Calculated properties

Crystal & Symmetry & Case & Functional & Remark & Result \\
\hline
NbTi & Pm-3m & - & WC & - & D(E) averaged from about 0.2 eV below to about 0.2 eV above E$_F$ 1.954 states/eV per atom; mean Fermi velocity ⟨v$_F$⟩ 3.930 10⁵ m/s \\
hcp iron & - & +2.25% biaxial strain in the (10-10) plane, other dimensions held & DFT-LDA & doubtful & D(E) averaged from about 0.2 eV below to about 0.2 eV above E$_F$ 1.353 states/eV per atom; mean Fermi velocity ⟨v$_F$⟩ 3.449 10⁵ m/s \\
orthorhombic Si$_3$C$_2$ & Imm2, #44 & at 10 GPa & DFT (PBE) & - & D(E) averaged from about 0.2 eV below to about 0.2 eV above E$_F$ 0.156 states/eV per atom \\
monoclinic ordered Hf$_{0.6}$Zr$_{0.4}$C & C2/m, #12 & +1.6% uniaxial strain along [001] & WC & - & D(E) averaged from about 0.2 eV below to about 0.2 eV above E$_F$ 0.148 states/eV per atom \\
monoclinic Zr$_2$CN & C2/m, #12 & +2.4% biaxial strain in the (001) plane & PW91 & - & D(E) averaged from about 0.2 eV below to about 0.2 eV above E$_F$ 0.275 states/eV per atom \\
PtCu & P4mm & -3% uniaxial strain along [100] & DFT (PBEsol) & - & D(E) averaged from about 0.2 eV below to about 0.2 eV above E$_F$ 0.752 states/eV per atom \\
tetragonal TaTiO$_4$ & I$\bar{4}$m2, #119 & - & DFT (PBE) & - & D(E) averaged from about 0.2 eV below to about 0.2 eV above E$_F$ 0.695 states/eV per atom; spin polarization ratio near the Fermi energy 88.96 %; maximum site-projected spin moment 0.659 μB \\
trigonal Co$_3$Rh$_2$Ru & P3m1, #156 & - & DFT (PBE) & - & D(E) averaged from about 0.2 eV below to about 0.2 eV above E$_F$ 1.105 states/eV per atom; spin polarization ratio near the Fermi energy -13.59 %; maximum site-projected spin moment 1.778 μB \\